Calculated properties

DFT (PBEsol) predicts that the (100) surface plane of Ni2InSb (Pmn21) (3.8 Å slab) has an avg. NN distance rNN of 2.471 Å, a film thickness (nucleus to nucleus) of 3.173 Å and a min. internuclear distance of 2.440 Å. DFT (PBE) gives the (110) surface of LiAgF2 (Pmn21) (8.5 Å film) an avg. NN distance rNN of 1.928 Å, a film thickness (nucleus to nucleus) of 7.235 Å and a min. internuclear distance of 1.824 Å. DFT (PBEsol) predicts that the (110) surface plane of L21 MnNi2Ge (4.0 Å slab) has an avg. NN distance rNN of 2.425 Å, a film thickness (nucleus to nucleus) of 2.468 Å and a min. internuclear distance of 2.416 Å. DFT (PBE) predicts that the (100) surface of GaBP2 (P-4m2) (15.8 Å film) has an avg. NN distance rNN of 2.119 Å, a film thickness (nucleus to nucleus) of 15.09 Å and a min. internuclear distance of 1.897 Å. DFT (PBEsol) gives the (110) surface of L10 CoPt (P4/mmm) (7.5 Å film) an avg. NN distance rNN of 2.535 Å, a film thickness (nucleus to nucleus) of 5.613 Å and a min. internuclear distance of 2.521 Å. DFT (PBEsol) gives the (100) surface plane of CoNiGeSi (P21) (13.5 Å slab) an avg. NN distance rNN of 2.289 Å, a film thickness (nucleus to nucleus) of 12.98 Å and a min. internuclear distance of 2.185 Å. DFT (PBE) predicts that the (110) surface plane of nickel disilicide (NiSi2) (Fm-3m) (3.8 Å slab) has an avg. NN distance rNN of 2.312 Å, a film thickness (nucleus to nucleus) of 2.074 Å and a min. internuclear distance of 2.312 Å. DFT (PBEsol) gives the (11-20) surface plane of InAuPdSn (P3m1) (8.4 Å slab) an avg. NN distance rNN of 2.689 Å, a film thickness (nucleus to nucleus) of 6.390 Å and a min. internuclear distance of 2.645 Å. DFT (PBE) gives a thin (110)-oriented layer of gallium phosphide (GaP) (around 12 angstroms thick, outermost phosphorus swapped out for arsenic) an avg. NN distance rNN of 2.375 Å, a distance between the outermost atomic planes of 10.46 Å and a shortest interatomic distance between a substituted site and the remainder of the film of 2.420 Å. DFT (PBEsol) gives a (010) film of CoFe (about 8 Å thick ({110} on the underlying cubic axes), with Al for the outermost Fe) an avg. NN distance rNN of 2.379 Å, a distance between the outermost atomic planes of 6.317 Å and a shortest interatomic distance between a substituted site and the remainder of the film of 2.428 Å. DFT (PBEsol) gives the (100) surface plane of ThCo2Si2 (I4/mmm) (4.0 Å slab) an avg. NN distance rNN of 2.272 Å, a film thickness (nucleus to nucleus) of 2.650 Å and a min. internuclear distance of 2.230 Å. DFT (PBEsol) predicts that the (100) surface of TiSi (Cmmm) (5.4 Å film) has an avg. NN distance rNN of 2.635 Å, a film thickness (nucleus to nucleus) of 3.680 Å and a min. internuclear distance of 2.628 Å. DFT (PBEsol) predicts that a thin (111)-oriented layer of Mg3Sc (around 8 angstroms thick, outermost magnesium swapped out for palladium) has an avg. NN distance rNN of 2.734 Å, a distance between the outermost atomic planes of 4.975 Å and a shortest interatomic distance between a substituted site and the remainder of the film of 2.638 Å. DFT (PBE) predicts that the (0001) surface of C40 TaSi2 (P6222) (8.8 Å film) has an avg. NN distance rNN of 2.598 Å, a film thickness (nucleus to nucleus) of 6.777 Å and a min. internuclear distance of 2.543 Å. DFT (PBE) gives a (010) film of PtZnGa8 (about 12 Å thick (on the ordered crystal's own axes), with Si for the outermost Ga) an avg. NN distance rNN of 2.467 Å, a distance between the outermost atomic planes of 7.799 Å and a shortest interatomic distance between a substituted site and the remainder of the film of 2.417 Å. DFT (PBEsol) predicts that the (100) surface plane of AgSi4 (Fmmm) (7.4 Å slab) has an avg. NN distance rNN of 2.411 Å, a film thickness (nucleus to nucleus) of 5.702 Å and a min. internuclear distance of 2.324 Å. DFT (PBE) gives the (11-20) surface plane of Li3InGa (R3m) (6.9 Å slab) an avg. NN distance rNN of 2.754 Å, a film thickness (nucleus to nucleus) of 5.117 Å and a min. internuclear distance of 2.664 Å. DFT (PBE) predicts that the (0001) surface of hcp K (P63/mmc) (11.7 Å film) (remark: doubtful) has an avg. NN distance rNN of 4.668 Å and a min. internuclear distance of 4.668 Å. PBE+D3(BJ) predicts that a 2D sheet of ordered Hf0.5Zr0.5S2 (C2/m) (1 monolayer) has an avg. NN distance rNN of 2.548 Å, a distance between the outermost atomic planes of 2.918 Å, a length of lattice vector a of 3.632 Å and a length of lattice vector b of 6.286 Å. DFT-LDA gives the (0001) surface plane of rhombohedral bismuth (15.3 Å slab) an avg. NN distance rNN of 3.052 Å, a film thickness (nucleus to nucleus) of 13.21 Å and a min. internuclear distance of 3.051 Å. DFT (PBE) predicts that a thin (110)-oriented layer of cobalt aluminide (CoAl) (around 10 angstroms thick, outermost aluminum swapped out for titanium) has an avg. NN distance rNN of 2.450 Å, a distance between the outermost atomic planes of 8.385 Å and a shortest interatomic distance between a substituted site and the remainder of the film of 2.479 Å. r2SCAN meta-GGA predicts that the (110) surface plane of chromium tantalate (CrTaO4) (I41md) (7.0 Å slab) has an avg. NN distance rNN of 1.904 Å, a film thickness (nucleus to nucleus) of 6.574 Å and a min. internuclear distance of 1.846 Å. DFT (PBEsol) gives a thin (001)-oriented layer of CaBi2 (around 9 angstroms thick, outermost calcium swapped out for lanthanum) an avg. NN distance rNN of 3.125 Å, a distance between the outermost atomic planes of 6.909 Å and a shortest interatomic distance between a substituted site and the remainder of the film of 3.267 Å. DFT (PBE) predicts that the (010) surface of Ba2PdO3 (Immm) (4.1 Å film) has an avg. NN distance rNN of 2.202 Å, a film thickness (nucleus to nucleus) of 2.926 Å and a min. internuclear distance of 1.990 Å.